Computed values

R-3m CdCN<sub>2</sub> (11-20) on Pnnm RuP<sub>2</sub> (010), lattice match 2
functional: r2SCAN+rVV10 with HSE06 band edges
valence band step from RuP<sub>2</sub> to CdCN<sub>2</sub>: -1.13 eV
conduction band step from RuP<sub>2</sub> to CdCN<sub>2</sub>: 1.42 eV

P-3m1 Nd<sub>2</sub>O<sub>2</sub>S (01-11) on Fd-3m Si (100)
functional: r2SCAN+rVV10 with HSE06 band edges
remark: 4f levels left out
valence band step from Si to Nd<sub>2</sub>O<sub>2</sub>S: -2.38 eV
conduction band step from Si to Nd<sub>2</sub>O<sub>2</sub>S: 0.401 eV

R-3m RbErO<sub>2</sub> (0001) on Pbam Pb<sub>3</sub>O<sub>4</sub> (110)
functional: r2SCAN+rVV10 with HSE06 band edges
remark: 4f levels left out
valence band step from Pb<sub>3</sub>O<sub>4</sub> to RbErO<sub>2</sub>: 0.995 eV
conduction band step from Pb<sub>3</sub>O<sub>4</sub> to RbErO<sub>2</sub>: 4.34 eV

F-43m CdS (110) on P-4m2 InGaP<sub>2</sub> (100) [zincblende (110)]
functional: r2SCAN+rVV10 with HSE06 band edges
valence band step from InGaP<sub>2</sub> to CdS: -1.02 eV
conduction band step from InGaP<sub>2</sub> to CdS: -0.694 eV

I4/mmm Dy<sub>2</sub>O<sub>2</sub>Te (102) on Pnma Ca<sub>2</sub>Ge (001)
functional: r2SCAN+rVV10 with HSE06 band edges
remark: 4f levels left out
valence band step from Ca<sub>2</sub>Ge to Dy<sub>2</sub>O<sub>2</sub>Te: -1.62 eV
conduction band step from Ca<sub>2</sub>Ge to Dy<sub>2</sub>O<sub>2</sub>Te: -0.642 eV

Ibam Ba<sub>2</sub>ZnSb<sub>2</sub> (110) on I4/mcm TlSe (100)
functional: r2SCAN+rVV10 with HSE06 band edges
valence band step from TlSe to Ba<sub>2</sub>ZnSb<sub>2</sub>: 0.506 eV
conduction band step from TlSe to Ba<sub>2</sub>ZnSb<sub>2</sub>: 0.598 eV

Imma Zn2SnO4(100) [spinel (110)] on F-43m BP(110)
functional: r2SCAN+rVV10 with HSE06 band edges
valence band step from BP to Zn<sub>2</sub>SnO<sub>4</sub>: -2.25 eV
conduction band step from BP to Zn<sub>2</sub>SnO<sub>4</sub>: -1.39 eV

R-3m LiCoO2(10-14) on Cm InGa3N4(010) [wurtzite (11-20)]
functional: r2SCAN+rVV10 with HSE06 band edges
valence band step from InGa<sub>3</sub>N<sub>4</sub> to LiCoO<sub>2</sub>: -0.492 eV
conduction band step from InGa<sub>3</sub>N<sub>4</sub> to LiCoO<sub>2</sub>: 1.57 eV

P4<sub>2</sub>/mnm GeO<sub>2</sub> (110) on R3m BaTiO<sub>3</sub> (11-20)
functional: r2SCAN+rVV10 with HSE06 band edges
valence band step from BaTiO<sub>3</sub> to GeO<sub>2</sub>: -0.642 eV
conduction band step from BaTiO<sub>3</sub> to GeO<sub>2</sub>: -0.559 eV

F-43m BAs(110) on Fm-3m TbN(100), fit 2
functional: r2SCAN+rVV10 with HSE06 band edges
remark: 4f levels left out
valence band step from TbN to BAs: -0.627 eV
conduction band step from TbN to BAs: 0.398 eV

Pmc2<sub>1</sub> AlInN<sub>2</sub> (100) [wurtzite (11-20)] on Pnma Sb<sub>2</sub>Se<sub>3</sub> (100)
functional: r2SCAN+rVV10 with HSE06 band edges
valence band step from Sb<sub>2</sub>Se<sub>3</sub> to AlInN<sub>2</sub>: -0.982 eV
conduction band step from Sb<sub>2</sub>Se<sub>3</sub> to AlInN<sub>2</sub>: 0.192 eV

Fm-3m SrO (100) on Pnma SrCO<sub>3</sub> (101)
functional: r2SCAN+rVV10 with HSE06 band edges
valence band step from SrCO<sub>3</sub> to SrO: 1.53 eV
conduction band step from SrCO<sub>3</sub> to SrO: -0.102 eV

I-42m Ag<sub>2</sub>ZnSnS<sub>4</sub> (001) on P6<sub>3</sub>/mmc CuScO<sub>2</sub> (11-20)
functional: r2SCAN+rVV10 with HSE06 band edges
valence band step from CuScO<sub>2</sub> to Ag<sub>2</sub>ZnSnS<sub>4</sub>: -0.295 eV
conduction band step from CuScO<sub>2</sub> to Ag<sub>2</sub>ZnSnS<sub>4</sub>: -2.62 eV

P41212 SiO2(101) on R-3c Al2O3(0001), fit 2
functional: r2SCAN+rVV10 with HSE06 band edges
valence band step from Al<sub>2</sub>O<sub>3</sub> to SiO<sub>2</sub>: -0.538 eV
conduction band step from Al<sub>2</sub>O<sub>3</sub> to SiO<sub>2</sub>: -1.18 eV

P4/nmm LaOBr (001) on F-43m ScAuSn (100)
functional: r2SCAN+rVV10 with HSE06 band edges
valence band step from ScAuSn to LaOBr: -4.04 eV
conduction band step from ScAuSn to LaOBr: 0.831 eV

Ia-3 Ho<sub>2</sub>O<sub>3</sub> (100) on 4H SiC (11-20)
functional: r2SCAN+rVV10 with HSE06 band edges
remark: 4f levels left out
valence band step from SiC to Ho<sub>2</sub>O<sub>3</sub>: -1.63 eV
conduction band step from SiC to Ho<sub>2</sub>O<sub>3</sub>: 0.766 eV